Computed values

With r2SCAN+rVV10, we obtain for BaSr5S6 (C2/m, monoclinic) a mean phonon frequency (Ba) of 99 cm-1, a mean phonon frequency (Sr) of 120 cm-1 and a mean phonon frequency (S) of 198 cm-1. With r2SCAN+U, we obtain for Co2O3 (cobalt(III) oxide) (Pbca, orthorhombic) a mean phonon frequency (Co) of 352 cm-1 and a mean phonon frequency (O) of 579 cm-1. With r2SCAN+U, we obtain for Cs2KCrF6 (Fm-3m) a mean phonon frequency (Cs) of 64 cm-1, a mean phonon frequency (K) of 157 cm-1, a mean phonon frequency (Cr) of 338 cm-1 and a mean phonon frequency (F) of 260 cm-1. With r2SCAN+rVV10, we obtain for C10H6CoN6NaO8 (P-1) a mean phonon frequency (Na) of 186 cm-1, a mean phonon frequency (Co) of 354 cm-1, a mean phonon frequency (C) of 895 cm-1, a mean phonon frequency (O) of 490 cm-1, a mean phonon frequency (N) of 778 cm-1 and a mean phonon frequency (H) of 1687 cm-1. With r2SCAN+rVV10, we obtain for CsAgTeS3 (P21/c) a mean phonon frequency (Cs) of 56 cm-1, a mean phonon frequency (Ag) of 70 cm-1, a mean phonon frequency (Te) of 127 cm-1 and a mean phonon frequency (S) of 210 cm-1. Calculations on Lu2GeO5 (C2/c, monoclinic) with r2SCAN meta-GGA yield a mean phonon frequency (Lu) of 133 cm-1, a mean phonon frequency (Ge) of 312 cm-1 and a mean phonon frequency (O) of 449 cm-1. With r2SCAN meta-GGA, we obtain for YSc2N3 (P-3m1) a mean phonon frequency (Y) of 207 cm-1, a mean phonon frequency (Sc) of 262 cm-1 and a mean phonon frequency (N) of 447 cm-1. Calculations on CaAsP (C2, monoclinic) with r2SCAN meta-GGA yield a mean phonon frequency (Ca) of 167 cm-1, a mean phonon frequency (As) of 155 cm-1 and a mean phonon frequency (P) of 254 cm-1. Calculations on ZnSn2F6 (P21/c) with r2SCAN meta-GGA yield a mean phonon frequency (Zn) of 188 cm-1, a mean phonon frequency (Sn) of 114 cm-1 and a mean phonon frequency (F) of 261 cm-1. Calculations on CrO3 (Ama2) with r2SCAN+rVV10 yield a mean phonon frequency (Cr) of 421 cm-1 and a mean phonon frequency (O) of 437 cm-1. With r2SCAN+rVV10, we obtain for Hg2CdSeS2 (Cmc21, orthorhombic) a mean phonon frequency of 140 cm-1, a Debye temperature of the mean phonon frequency of 268 K, a widest phonon gap of 43 cm-1, a zero point energy of 26.0 meV/atom and an isochoric specific heat at 298 K of 0.216 J/(g K). Calculations on Ga8As7N (F-43m, cubic) with r2SCAN meta-GGA yield a mean phonon frequency (Ga) of 176 cm-1, a mean phonon frequency (As) of 189 cm-1 and a mean phonon frequency (N) of 398 cm-1. With r2SCAN meta-GGA, we obtain for YRh2Ge2 (I4/mmm, tetragonal) a mean phonon frequency (Y) of 118 cm-1, a mean phonon frequency (Rh) of 169 cm-1 and a mean phonon frequency (Ge) of 197 cm-1. With r2SCAN meta-GGA, we obtain for Rb2TiTeO6 (R3, rhombohedral) a mean phonon frequency (Rb) of 101 cm-1, a mean phonon frequency (Ti) of 313 cm-1, a mean phonon frequency (Te) of 241 cm-1 and a mean phonon frequency (O) of 437 cm-1. With r2SCAN+U, we obtain for Fe2TiO5 (ferric titanate) (C2/c, monoclinic) a mean phonon frequency (Fe) of 246 cm-1, a mean phonon frequency (Ti) of 281 cm-1 and a mean phonon frequency (O) of 435 cm-1. Calculations on PdBi2 (I4/mmm, tetragonal) with r2SCAN+rVV10 yield a mean phonon frequency (Pd) of 80 cm-1 and a mean phonon frequency (Bi) of 66 cm-1. With r2SCAN meta-GGA, we obtain for SrMnN2 (P21/c, monoclinic) a mean phonon frequency of 318 cm-1, a Debye temperature of the mean phonon frequency of 610 K, a widest phonon gap of 73 cm-1, a zero point energy of 59.1 meV/atom and an isochoric specific heat at 298 K of 0.466 J/(g K). Calculations on CaMgSe2 (P4/mmm) with r2SCAN meta-GGA yield a mean phonon frequency (Ca) of 201 cm-1, a mean phonon frequency (Mg) of 145 cm-1 and a mean phonon frequency (Se) of 124 cm-1. Calculations on Rb2Te2 (Pbam, orthorhombic) with r2SCAN+rVV10 yield a mean phonon frequency (Rb) of 72 cm-1 and a mean phonon frequency (Te) of 79 cm-1. With r2SCAN meta-GGA, we obtain for 10H-zinc sulfide a mean phonon frequency (Zn) of 151 cm-1 and a mean phonon frequency (S) of 277 cm-1. With r2SCAN+rVV10, we obtain for C10H12Br2CuN4O2 (P-1, triclinic) a mean phonon frequency (Cu) of 172 cm-1, a mean phonon frequency (C) of 847 cm-1, a mean phonon frequency (O) of 566 cm-1, a mean phonon frequency (N) of 722 cm-1, a mean phonon frequency (H) of 1671 cm-1 and a mean phonon frequency (Br) of 98 cm-1. Calculations on CaCrO(PO4) (C2/c, monoclinic) with r2SCAN+U yield a mean phonon frequency (Ca) of 202 cm-1, a mean phonon frequency (Cr) of 310 cm-1, a mean phonon frequency (P) of 639 cm-1 and a mean phonon frequency (O) of 507 cm-1. Calculations on BaGa2H2 (P-3m1) with r2SCAN meta-GGA yield a mean phonon frequency of 476 cm-1, a Debye temperature of the mean phonon frequency of 913 K, a widest phonon gap of 509 cm-1, a zero point energy of 88.5 meV/atom and an isochoric specific heat at 298 K of 0.303 J/(g K). Calculations on MnGaTaO6 (P42nm, tetragonal) with r2SCAN+U yield a mean phonon frequency (Mn) of 340 cm-1, a mean phonon frequency (Ga) of 223 cm-1, a mean phonon frequency (Ta) of 165 cm-1 and a mean phonon frequency (O) of 475 cm-1. With r2SCAN meta-GGA, we obtain for Co2MnSe4 (Fd-3m, cubic) a mean phonon frequency (Co) of 237 cm-1, a mean phonon frequency (Mn) of 180 cm-1 and a mean phonon frequency (Se) of 172 cm-1. Calculations on Fe8Co (I4/mmm, tetragonal) with r2SCAN meta-GGA yield a mean phonon frequency (Fe) of 222 cm-1 and a mean phonon frequency (Co) of 225 cm-1. With r2SCAN meta-GGA, we obtain for NaVSe2 (R-3m) a mean phonon frequency (Na) of 154 cm-1, a mean phonon frequency (V) of 177 cm-1 and a mean phonon frequency (Se) of 138 cm-1. Calculations on InHfSbO6 (P-31c, trigonal) with r2SCAN meta-GGA yield a mean phonon frequency (In) of 158 cm-1, a mean phonon frequency (Hf) of 153 cm-1, a mean phonon frequency (Sb) of 241 cm-1 and a mean phonon frequency (O) of 460 cm-1. With r2SCAN meta-GGA, we obtain for La3MgAlS7 (P63, hexagonal) a mean phonon frequency (La) of 105 cm-1, a mean phonon frequency (Mg) of 249 cm-1, a mean phonon frequency (Al) of 337 cm-1 and a mean phonon frequency (S) of 228 cm-1. With r2SCAN meta-GGA, we obtain for Ni3In (P63/mmc, hexagonal) a mean phonon frequency (Ni) of 182 cm-1 and a mean phonon frequency (In) of 147 cm-1. With r2SCAN+rVV10, we obtain for Sr2GaSiP (P21/m, monoclinic) a mean phonon frequency of 167 cm-1, a Debye temperature of the mean phonon frequency of 321 K, a widest phonon gap of 50 cm-1, a zero point energy of 31.1 meV/atom and an isochoric specific heat at 298 K of 0.384 J/(g K). Calculations on CsTe2O6 (R-3m) with r2SCAN meta-GGA yield a mean phonon frequency (Cs) of 54 cm-1, a mean phonon frequency (Te) of 230 cm-1 and a mean phonon frequency (O) of 401 cm-1.